Calculated properties

| crystal | system | theory | remark | minimum segregation energy over all sites, relative to a substitutional site in bulk Rh (negative if bound) [eV] |
|---|---|---|---|---|
| S segregated at the Σ7 (321)[1̄11] symmetric tilt grain boundary in fcc Rh | 1 solute atom per 0.81 nm² | DFT (r2SCAN) | this method missed its lab check | -1.55 |